Simulation summary

formula	symmetry	theory	result
CuAgGa₄ intermetallic	#123	DFT-r2SCAN	electrons per atom (filled shells, Cu 3d) 9.6; band centre from the Fermi level (filled shells, Cu 3d) -4.04 eV; electrons per atom (filled shells, Ag 4d) 9.6; band centre from the Fermi level (filled shells, Ag 4d) -5.75 eV; electrons per atom (filled shells, Ga 4s) 1.2; band centre from the Fermi level (filled shells, Ga 4s) -6.28 eV
CaAuZnGe₂ (calcium gold zinc germanide)	#119	DFT-r2SCAN	permittivity at 633 nm (ε1) 0.76; permittivity at 633 nm (ε2) 16
Sr₃Pd₂O₆ (strontium palladium oxide)	#15	r2SCAN shifted to the HSE06 gap	onset of direct absorption at 1 per μm 3.30 eV; computed onset above band gap 0.10 eV; onset of direct absorption at 10 per μm 3.63 eV; direct absorption at 589 nm 0.00 per μm; efficiency of an ideal solar cell 0.5 μm thick by direct absorption 2.2 %
Ca₂MgSnCl₈ (calcium magnesium tin chloride)	#10	DFT-HSE06	computed least direct gap 4.43 eV; computed band gap with spin-orbit coupling 4.01 eV; computed least direct gap with spin-orbit coupling 4.37 eV